transition-state theory on optB88-vdW//r2SCAN+rVV10 (no better than guessing on published processes) gives the initial uptake of tricarbonyl(trimethylenemethane)ruthenium after the inhibitor acetylacetone (enol) (100 Pa; a layer with a one-molecule gap in each cell wherever it stays) on wurtzite CoO(0001) with 5.7 bridging OH per nm² (a model of cobalt's native oxide) versus amorphous SiO2 with 4.1 OH per nm² (10 Pa precursor partial pressure) (remark: r2SCAN+rVV10 missed its lab check on sticking probabilities; first steps on ideal surfaces, not a film's selectivity; one patch of a glass that a learned potential made; the limits are for a further step that takes 1 s or no time; the reference surface relaxed to a lower form; the slab has a lower form; this approach missed its lab check on selectivity; this method nearly closes the oxide's gap; uptake on oxidised Co may be too high) a lower limit of log10 of the uptake rate on oxidised Co over that on SiO2 (250 °C) of -1.1, a lower limit of log10 of the uptake rate on oxidised Co over that on SiO2 (350 °C) of -0.3, a upper limit of log10 of the uptake rate on oxidised Co over that on SiO2 (250 °C) of 1.1 and a upper limit of log10 of the uptake rate on oxidised Co over that on SiO2 (350 °C) of 3.6.